| Compound | Symmetry | System | Theory | Remark | Result |
|---|---|---|---|---|---|
| gas-phase dissociative ionization e⁻ + Me2NNH2 → (CH3)2NNH + H⁺ + 2 e⁻ | - | parent molecule: 1,1-dimethylhydrazine | ωB97M-V//ωB97X-D3(BJ) | - | reaction threshold energy from thermochemistry at 0 K 16.82 eV |
| a-Al$_{2}$O$_{3}$ with a surface OH coverage of 7.2 per nm² | - | MoO2Cl2 adsorbed on a full inhibitor layer of methanethiol (bound by MeSH + OH* → CH3S* + H2O; 4.5 per nm²), less one molecule per cell,, 1.11 nm² cell, gas at 10 Pa | transition-state theory on r2SCAN+rVV10 | not checked against measurements; one patch of a glass that a learned potential made; the slab has a lower form; with estimated vibrations | log₁₀ of the equilibrium fractional surface coverage of the undissociated molecule at 400 °C, reactions excluded -4.7 |
| a free-standing (110) film of 8 cation layers cut from monoclinic (P21/c) Hf0.5Zr0.5O2 | - | Hf and Zr in alternate planes, with 2 × (O replaced by 2 F) on each face per 38 Å² cell | r2SCAN+rVV10 | not checked against measurements | mean bond length of F bound to 1 cation (at the face with the lower vacuum level) 1.89 Å; mean Bader charge of F bound to 1 cation (at the face with the lower vacuum level) -0.66 e; mean cation–F bond length for 2-coordinate F on the lower-vacuum-level side 2.14 angstrom; average Bader charge of 2-fold cation-coordinated fluorine at the lower-vacuum-level surface -0.77 e; mean cation–F bond length for 3-coordinate F on the lower-vacuum-level side 2.24 angstrom; average Bader charge of 3-fold cation-coordinated fluorine at the lower-vacuum-level surface -0.77 e |
| MoO(NH$_{3}$)Cl$_{3}$* dissociation to MoOCl$_{3}$* + NH$_{3}$* on β-Mo$_{2}$N(001) (Mo/N termination) | - | - | harmonic transition-state theory on optB88-vdW//rev-vdW-DF2 | the same calculation in rev-vdW-DF2 missed its lab check on barriers; only an estimate, as no saddle converged | log10(k$_{1}$/s⁻¹), forward step, T = 200 °C 4.2; log10(k$_{1}$/s⁻¹), forward step, T = 300 °C 5.9; log10(k$_{1}$/s⁻¹), forward step, T = 400 °C 7.1 |
| single GeS sheet adopting the SnS crystal structure | - | in a form with no polar shift, on the polar form's lattice | r2SCAN+rVV10 | not checked against measurements | total energy with respect to the polar structure 871.50 meV per 4-atom cell |
| OH⁻ + W(OH) fragmentation channel in DEA to gaseous W(OH)$_{2}$ | - | - | ωB97M-V//ωB97X-D3(BJ) | not checked against measurements; a ground state's spin is unsure | reaction threshold energy from thermochemistry at 0 K 3.73 eV |
| amorphous TiO2 with 4.1 OH per nm² | - | reaction O-H* + MoCl5 → O-MoCl4* + HCl at a full inhibitor layer of 3-hexyne (bound by hexyne + H* → C6H11*; 2.7 per nm²), 1.46 nm² cell | r2SCAN+rVV10 | not checked against measurements; one patch of a glass that a learned potential made | ΔE, separated reactants → separated products -0.91 eV |
| gas-phase reaction Ga(OEt)3 → GaH(OEt)2 + MeCHO | - | - | PBE0-D3(BJ) | - | magnitude of the imaginary frequency at the transition state 556 cm^-1; C···H separation in the TS structure for the bond undergoing scission 1.703 angstrom; Ga···O separation in the TS structure for the bond undergoing scission 2.016 angstrom; forming Ga-H bond length in the transition state 1.658 angstrom |
| an adlayer of atomic H on Si-terminated MnP-type RhSi(011) (axes b < a < c) | - | 1.58 nm² cell | RPBE//rev-vdW-DF2 | not checked against measurements; at best metastable in rev-vdW-DF2 | average formation energy per adsorbate with respect to H$_{2}$ gas, 20.2 adsorbates/nm² 0.03 eV |
| alpha-quartz SiO$_{2}$ | P3$_{2}$21, #154 | (C$_\text{Si}$ + O$_\text{i}$) complex, charge +1, C1 symmetry, local vibrational mode: the 2nd highest of 2 | HSE06 at r2SCAN's lattice | its lab check passed, but had no case like this | ω$_{harm}$ 1533 cm^-1 |
| the aqueous oxidation of the Si-B bond of SiH2(OH)-BH3⁻ (a cluster model of boron-doped silicon) by peracetic acid | - | 3 further explicit waters, etchant at 1 mol/L, one-step oxidation | ωB97M-V/C-PCM//B3LYP-D4 | this method missed its lab check; the change with temperature is unreliable | decadic logarithm of the Eyring–Polanyi rate per bond in s⁻¹ at 80 °C with etchant at 1 mol dm⁻³ -3.9 |
| Al(C$_{2}$H$_{5}$)$_{3}$Cl on Al-terminated Al$_{3}$Ta(110) | - | - | rev-vdW-DF2 | - | shortest C-Al distance (adsorbate C, surface Al) 2.54 angstrom; shortest Cl-Al distance (adsorbate Cl, surface Al) 2.36 angstrom; d$_{max}$(Al-C) within the adsorbate 2.03 angstrom; max. C-C bond length (adsorbate) 1.54 angstrom; Al–Cl bond distance in the adsorbate 2.40 angstrom |
| GeH$_{3}$-SnH$_{3}$ + CH3C(O)OOH reaction in water (Ge-Sn bond oxidation, cluster model of GeSn) | - | 3 further explicit waters, etchant at 1 mol/L, one-step oxidation | ωB97M-V/SMD//B3LYP-D4 | this method missed its lab check | electronic complexation energy (reactant complex minus separated reactants) -27.9 kJ/mol; relative electronic energy of the product complex (separated reactants set to zero) -394.7 kJ/mol |
| CHCHC adsorbed on Ni/Si-terminated NiSi(010) (axes b < a < c) | - | - | RPBE//rev-vdW-DF2 | the same calculation in rev-vdW-DF2 missed its lab check | formation energy referenced to gas-phase CH$_{4}$ and H$_{2}$ 4.05 eV |
| amorphous In-Zn oxide (In:Zn = 1:1) | - | O atom (bonded to 4 In; 3.10 Å from the defect) at an O vacancy (charge +2; the missing O was bonded to 4 In; nearest metals In at 2.3 Å, In at 2.3 Å, In at 2.3 Å, In at 2.5 Å and In at 3.3 Å) | r2SCAN | not checked against measurements; a learned potential made the glass; the structure isn't a minimum in HSE06; includes a lasting rearrangement of the glass; without the cell's charged background, about 0.2 eV higher per unit of positive charge; with the core hole its sign may differ | initial-state O 1s binding energy relative to the average for oxygen in the defect-free film -0.19 eV; defect-induced initial-state shift in the O 1s binding energy of the same atom -0.08 eV |
| a-ZrO$_{2}$/a-SiO$_{2}$ heterojunction | - | interface 1 | HISS | one small model of the interface; the same calculation in HSE06 missed its lab check | valence-band-edge difference, amorphous ZrO$_{2}$ minus amorphous SiO$_{2}$ 0.89 eV; conduction band edge offset between amorphous ZrO$_{2}$ and amorphous SiO$_{2}$ (positive when the ZrO$_{2}$ edge is lower) 1.80 eV |